FeSnNi6 (P4/mmm, No. 123) was studied in PBEsol, where its reflectance (589 nm) equals 67.69 %, its index of refraction at 589 nm equals 2.313, its optical constant k at λ = 589 nm equals 4.202, its index of refraction at 193 nm equals 1.329 and its optical constant k at λ = 193 nm equals 2.042.
Within r2SCAN, Ni2In (Cmcm, No. 63) (+3% uniaxial strain along [100], other dimensions held) is found to have a reflectance (589 nm) of 53.92 %, an index of refraction at 589 nm of 1.914, an optical constant k at λ = 589 nm of 2.850, an index of refraction at 193 nm of 1.208 and an optical constant k at λ = 193 nm of 2.254.